Simulation summary

formula	system	theory	remark	result
normal O site near the interface of an amorphous SiO<sub>2</sub> film on amorphous InGaZnO<sub>4</sub>	1.3 Å into the amorphous InGaZnO4 from interface 1, total charge +1, reaction: O-H → H on another O, sought towards the channel's middle	HISS + transition-state theory with a kT/h prefactor	one path at one site in one model; may include a change elsewhere in the stack; not checked against measurements	log10 of the zero-point-corrected forward rate per second (at 125 °C) 3.8; log10 of the zero-point-corrected forward rate per second (at 400 °C) 7.7; log10 of the zero-point-corrected reverse rate per second (at 125 °C) 5.3; log10 of the zero-point-corrected reverse rate per second (at 400 °C) 8.7
O vacancy near the interface of HfO<sub>2</sub>/SiO<sub>2</sub> on the Si(001) substrate	0.8 Å into the amorphous SiO2 from interface 3, the second interface of SiO2 with HfO2, total charge +1, reaction: H in the O vacancy → the vacancy + H on a nearby anion	r2SCAN + transition-state theory with a kT/h prefactor	one path at one site in one model; not checked against measurements	log10 of the zero-point-corrected forward rate per second (at 125 °C) -10.9; log10 of the zero-point-corrected forward rate per second (at 400 °C) -0.9